When GaPOS3 (P1) (+1.2% uniaxial strain along [001]) is calculated with PBEsol, the total energy per atom referenced to zero strain is 0.275 meV/atom and the longitudinal stress in uniaxial tension (+) or compression (−) is 0.362 GPa.

We ran PBEsol on SnZrCl$_6$ (R$\bar{3}$, No. 148) ([0001] axis strained uniaxially by +1.6%) and found that its total energy per atom referenced to zero strain is 0.458 meV/atom and its longitudinal stress in uniaxial tension (+) or compression (−) is 0.335 GPa.

We ran PBEsol on Be2HgZnTe4 (P3m1) and found that its atomic volume is 26 Å³ per atom.

When InSnSb (F$\bar{4}$3m, No. 216) (in the unit cell of AgSnSb) is calculated with r²SCAN, the mean nearest-neighbour distance is 2.948 Å and the mean distance between the indium site and the 8 closest atoms is 2.948 Å.